Computed values

formula & space group & case & theory & remark & result \\
\hline
amorphous SiO2 & - & one H2O molecule, at one cell's bottleneck, in a ring of 8 Si and 8 O atoms, centred 2.16 Å from the nearest atom of the undisturbed glass, closest contact H to O 2.00 Å & transition-state theory on r2SCAN+rVV10 & this method missed its lab check on average over such films; a learned potential made the glass; uncertain by an order of magnitude or more; a real film may be far more permeable & common logarithm of that cell's permeation coefficient in mol/(m s Pa) for a dilute gas at 200 °C -17.4; common logarithm of that cell's permeation coefficient in mol/(m s Pa) for a dilute gas at 400 °C -16.7; common logarithm of that cell's permeation coefficient in mol/(m s Pa) for a dilute gas at 900 °C -15.8 \\
one Pd atom on free-standing pristine graphene, at 6% biaxial tension & - & - & HSE06+rVV10 on r2SCAN+rVV10 geometries & the same calculation in r2SCAN+rVV10 missed its lab check & adsorption energy at the most stable site, relative to the isolated atom (positive = bound) 1.59 eV; saddle-point energy for permeation relative to the free atom 4.11 eV \\
F interstitial solute at the 70° (10 -6 -4 1)/(8 -6 -2 -9) asymmetric GB in hcp-Ru & - & site ranked 72 of 79 from the most stable by a learned potential, 0.99 solute atoms per nm² & DFT-r2SCAN & not checked against measurements; it moved off that site as it relaxed & segregation energy, E_seg = E(segregated) − E(most stable site in bulk Ru) -1.69 eV \\
Σ57 (445)[1-10] symmetric tilt grain boundary in CsCl-type NiAl & - & - & RPBE & not checked against measurements & GB energy 0.900 J m-2 \\
strontium & Im-3m & r2SCAN structure & r2SCAN + Boltzmann transport with a constant mean free path & this method missed its lab check; the bands' parts of the mean Hall coefficient nearly cancel, so unequal scattering could change even its sign & ordinary Hall coefficient R0 in the weak-field limit at 295 K (negative for electron-like carriers) 1.04 ×10⁻¹⁰ m³/C \\
native copper oxide modeled as Cu2O(100) with 5.6 bridging OH nm⁻² & - & reaction O-H* + Ru(EtCp)2 → O-Ru(EtCp)* + EtCpH (Ru(EtCp)2 = bis(ethylcyclopentadienyl)ruthenium), 1.43 nm² cell & rev-vdW-DF2//r2SCAN+rVV10 & r2SCAN+rVV10 missed its lab check on barriers & activation energy from the adsorbed state 2.22 eV; energy of the transition state with respect to the separated reactants 1.34 eV \\
amorphous InGaZnO4 & - & O atom (bonded to 2 In and 2 Zn; 3.58 Å from the defect) at interstitial H (charge +1; as a hydroxyl; nearest metals Ga at 2.3 Å, In at 2.7 Å, In at 2.8 Å, Ga at 2.8 Å and In at 3.0 Å) & LAK on r2SCAN geometries & such values missed their lab check; a learned potential made the glass & ¹⁷O quadrupole coupling C_Q (eQV_zz/h) 1.67 MHz \\
Cu self-diffusion along the coherent interface of Cu(111) with two sheets of h-BN & - & matched at 1:1 surface cells, rotated by 0°, BN strained by 0.7% and 0.7% & RPBE+D4 & the same calculation in r2SCAN missed its lab check; an idealized interface & Em of the Cu vacancy along [-101] 0.69 eV; Em of the Cu vacancy along [1-21] 0.69 eV; migration energy of the Cu self-interstitial atom (SIA) in the [-101] direction 0.17 eV; migration energy of the Cu self-interstitial atom (SIA) in the [1-21] direction 0.17 eV \\
gas-phase dissociative electron attachment e⁻ + RhCp(CO)2 → Rh(CO)2 + Cp⁻ & - & - & ωB97M-V//ωB97X-D3(BJ) & not checked against measurements & 0 K thermochemical threshold energy 1.95 eV \\
Rh & Fm-3m & I trapped at a vacancy, I next to 12 Rh & RPBE on rescaled r2SCAN geometries & not checked against measurements; the small cell strains the interstitial, raising its energy & interstitial I–vacancy binding energy without zero-point correction (positive = attractive) 7.04 eV; zero-point-corrected vacancy binding energy E_bind of interstitial I (ZPE from r2SCAN, positive when binding is favorable) 7.07 eV \\
aluminum at the coincidence interface of copper (111) with silicon-terminated 3C-SiC(111) & - & one solute atom per 0.72 nm², matched at 13:9 surface cells, rotated by 13.9°, SiC strained by -1.4% and -1.4% & DFT-r2SCAN & this method missed its lab check; an idealized interface, with no sites tried inside the SiC; the conductor would break within itself first; includes a transfer of charge that parted faces wouldn't have & ΔW_sep per solute atom (Rice-Wang), solute on the SiC fracture surface, negative for embrittlement -0.50 eV; change in interfacial work of separation ΔW_sep per area, solute on the SiC side after fracture -0.11 J m-2 \\
(2×1)-reconstructed Si(100) carrying one Cl on every dimer atom & - & etch step (*Si)2(*SiCl)SiCl + H(g) → (*Si)2SiHCl + *SiCl• (H• breaking the Si-Si dimer bond), 1.18 nm² cell & r2SCAN+rVV10 & - & ZPE contribution to the adsorption energy of the unreacted adsorbed state 0.03 eV; zero-point energy correction to the reaction energy, from separated reactants to product 0.20 eV \\
bare TiSi2 (001) substrate (C54 phase) & - & Cl atom (bonded to 2 Ti of the surface) of reacted HCl (split into Cl (on Ti) and H (on Si and Ti)), coverage 0.64 per nm² & r2SCAN on r2SCAN+rVV10 geometries & the thin slab distorts; the surface is metastable, as it has a lower form; includes a rearrangement of the slab; other products may be lower & ground-state QTAIM charge of Cl -0.70 e; Bader atomic charge q(Cl) in the core-hole final state, hole charge counted -0.08 e; core-hole-induced increase in the adsorbate's Bader electron count (overestimates CT) 0.37 \\
water-induced Si–Ge bond scission in aqueous SiH3-GeH3 (a molecular model of SiGe) & - & 3 further explicit waters, in pure water, direct path with no adduct & ωB97M-V/SMD//B3LYP-D4 & this method missed its lab check & relative Gibbs energy of the pre-reactive complex (25 °C, separated reactants as zero) 21.3 kJ/mol; Gibbs energy of the first transition state relative to the separated reactants (Si-O forms, Si-Ge breaks and 2 H transfers, 25 °C) 107.8 kJ/mol; intermediate free energy referenced to the free reactants (bond broken, entering group bonded to the centre, 25 °C) 93.0 kJ/mol; ΔG(separated reactants → product complex) at 25 °C -42.0 kJ/mol \\
HCHO adsorbed on Si-terminated CoSi2(111) with 16.1 × 10¹⁴ atoms/cm² of predeposited Si & - & 1.12 nm² cell & rev-vdW-DF2 & this method missed its lab check on clean surfaces & E_ads (negative if bound) -1.48 eV; adsorption energy penalty vs. the clean surface (positive = weaker binding) -0.25 eV \\
ZrO2 + 6.25 at.% Ti (cation basis), orthorhombic Pbca, antipolar & - & clamped to the polar phase's (001) plane at +3% biaxial strain, in its own lowest orientation, one quasi-random Zr30Ti2O64 cell & HSE06 on r2SCAN+rVV10 geometries & not checked against measurements & ΔE relative to the polar Pca2_1 film 20.1 meV per formula unit \\
amorphous InZnO_x (In/Zn = 1/5) & - & Zn atom (neighbours O at 1.94, 1.95, 1.96 and 2.09 Å; nearest metal Zn at 2.91 Å; 2.46 Å from the defect) at interstitial H (charge +1; as a hydroxyl; nearest metals Zn at 2.4 Å, Zn at 2.5 Å, Zn at 2.5 Å, Zn at 2.6 Å and Zn at 2.7 Å) & LAK ΔSCF on r2SCAN geometries & not checked against measurements; a learned potential made the glass; includes a lasting rearrangement of the glass; without the cell's charged background, about 0.2 eV higher per unit of positive charge & Zn 2p binding energy relative to the average for zinc in the defect-free film 0.13 eV \\
SiClF2_ads → SiF2_ads + Cl_ads on silicon-terminated Mo5Si3(110) & - & - & r2SCAN+rVV10//rev-vdW-DF2 & the same calculation in rev-vdW-DF2 missed its lab check & Ea from the adsorbed reactant 0.35 eV \\
gaseous ScMe3 & - & name: trimethylscandium & ωB97X-D3(BJ) & - & Hirshfeld charge on Sc 0.80 e; q_Hirshfeld per Me ligand -0.27 e \\
Mo deposition on an Mo(110) substrate by thermal ALD with sequential exposures to Mo(PF3)6 and then H2 & - & doses: 10 Pa for 2 s then 100 Pa for 10 s, with 5 s purges & a mean-field microkinetic model on r2SCAN+rVV10//rev-vdW-DF2 (worse than guessing on published processes) & this model missed its lab check; no growth of Mo; that may be false, as this functional puts deposition too far uphill & net areal density of Mo atoms added per cycle at 100 °C 0.00 atoms/nm²; net areal density of Mo atoms added per cycle at 200 °C 0.00 atoms/nm²; net areal density of Mo atoms added per cycle at 300 °C 0.00 atoms/nm²; net areal density of Mo atoms added per cycle at 400 °C 0.00 atoms/nm² \\
RuO4 adsorbed on amorphous Al2O3 with 7.2 F per nm² & - & coverage 0.90 per nm², intact & HSE06-D3//r2SCAN+rVV10 & not checked against measurements; one small patch, and a learned potential made the glass; the surface is metastable, as it has a lower form & adsorption energy E_ads (negative = exothermic) -0.91 eV \\
hydrogenated amorphous silicon nitride (SiN:H) with 20% H (modelled as Si44N62H26) & - & one HF molecule, at one cell's lowest site, centred 2.15 Å from the nearest atom of the undisturbed glass, closest contact H to N 1.58 Å & rev-vdW-DF2 on r2SCAN+rVV10 geometries & not checked against measurements; the glass is a bond-switching model; for the intact gas, which may also react with the glass & E(host + dissolved gas) − E(host) − E(free gas) -0.89 eV \\
Al/Co-terminated CoAl(110) bearing a Me-amd adlayer & - & 1.6 nm² cell, Me-amd: N,N'-dimethylacetamidinate & r2SCAN+rVV10//rev-vdW-DF2 & not checked against measurements; the program warned about an electronic state; the slab's lower magnetic state isn't used & ΔEf per adsorbate at θ = 1.3 nm⁻² (ref. CH4(g), NH3(g), H2(g)) 3.19 eV \\
intermediate of the gas-phase ligand exchange Ta((CH3)3CN)(N(CH3)2)3 + AlH3 → TaH((CH3)3CN)(N(CH3)2)2 + AlH2(N(CH3)2) & - & singlet, with both the old and the new bonds & ωB97X-D3(BJ) & - & S − S(separated reactants) at 298 K and 1 bar -165.5 J/(mol K); tantalum–aluminum interatomic distance for the additional bond joining the reactants 3.00 Å; Ta-Al Mayer bond order (extra bond between the reactants) 0.16; total Hirshfeld charge of the reactant 1 fragment 0.18 e \\
GeCl4 adsorbed on TiN(111) with a full monolayer of NH at the next N lattice sites & - & coverage 1.08 per nm², intact & rev-vdW-DF2 & not checked against measurements; an idealized termination; at best metastable, as a reacted form is lower in r2SCAN+rVV10 & adsorption energy E_ads (negative = exothermic) -0.77 eV \\
a-In–Ga–Zn–O with cation ratio In:Ga:Zn = 1:3:2 & - & O atom (neighbours Ga at 1.93 Å (which has 5 O), Ga at 1.94 Å (5 O), Zn at 2.04 Å (5 O), In at 2.16 Å (5 O)), defect-free, quenched sample 7 & DFT-r2SCAN & not checked against measurements; a learned potential made the glass & initial-state contribution to the O 1s binding energy shift from the average over O atoms in the defect-free film 0.29 eV \\
Si(CH3)(OH)2–OSiH3 + HCl (aqueous Si–O cleavage, low-k organosilicate cluster model) & - & 3 further explicit waters, etchant at 1 mol/L, its parts already together, associative path & ωB97M-V/SMD//B3LYP-D4 & this method missed its lab check & electronic energy ΔE of the prereaction complex referenced to the free reactants -48.8 kJ/mol; ΔEel(separated reactants → TS1, Si–Cl formation + 2 H transfers) 31.1 kJ/mol; electronic energy of the intermediate adduct with respect to the isolated reactants 26.0 kJ/mol; Eel(TS2, Si–O cleavage) − Eel(separated reactants) 28.2 kJ/mol; electronic energy change from the isolated reactants to the product complex -1.5 kJ/mol \\
H interstitial in amorphous In-Ga-O (In:Ga = 1:5) & - & 180-atom sample no. 2, Fermi level at the conduction band minimum, against ½H2 & HISS & a learned potential made the glass; not checked against measurements & formation energy E^f[X^q] of the lowest-energy site, q = +1 -0.06 eV; lowest formation energy over sites at charge -1, considering only hydride configurations at -1 0.07 eV \\
an isolated pair of neutral H and Rb atoms & - & lowest electronic state found, head-on collision, by centre-of-mass energy & scalar-relativistic Hartree-Fock & not checked against measurements & minimum approach distance at an energy of 1 eV 1.682 Å; minimum approach distance at an energy of 3 eV 1.463 Å; minimum approach distance at an energy of 10 eV 1.090 Å; minimum approach distance at an energy of 30 eV 0.772 Å; minimum approach distance at an energy of 100 eV 0.510 Å; minimum approach distance at an energy of 300 eV 0.3139 Å \\
zinc-blende GaAs & F-43m & As on Ga's site, net spin 0 μB at charge +2 and 1 μB at charge +1 & DD-r2SCAN & such barriers missed their lab check, and real ones can be far lower & Marcus barrier height for electron trapping at the defect with charge +2 0.93 eV; Eb,p (classical, CC diagram, q = +1 before capture) 0.12 eV; ΔEb for h⁺ capture (Marcus), initial charge state +1 0.10 eV \\
single Al_Si defect in the first atomic layer of Ni/Si-terminated NiSi(111) & - & axes b < a < c & rev-vdW-DF2 & - & Al z-coordinate relative to the top atoms of the clean slab (positive towards vacuum) -0.01 Å; displacement Δr of Al from its nominal lattice site 0.04 Å; nearest-neighbor Al–Ni distance 2.36 Å; nearest-neighbor Al–Si distance 2.55 Å; atoms-in-molecules (AIM) charge of aluminum 1.40 e; maximum relaxation distance of any host atom 0.09 Å \\
In3AlAs4 & P-43m & arsenic-site germanium, an ordered alloy, with the pure elements as reservoirs & DFT-HSE06 & not checked against measurements & formation energy with the Fermi level at midgap 1.57 eV; preferred defect charge q with the electron chemical potential at mid-gap -1 e; E_f(q = -1, EF = E_VBM) 2.09 eV \\